According to r²SCAN+rVV10, tantalum pentafluoride in Pnma has an average net Bader charge per Ta atom of 3.27 e and an average net Bader charge per F atom of -0.65 e.

At the r²SCAN level, LiHoF4 in I41/a shows a volume per atom of 11.7 Å^3/atom.

At the r²SCAN level, Ti2Ru3Sb2 in R3m shows a computed Eg^dir of 0.99 eV and a computed band gap with SOC of 0.54 eV.

At the r²SCAN level, TiCuZn2 in F-43m shows an ε2^inter(3 eV) of 9.1 and an ε2^inter(5 eV) of 13.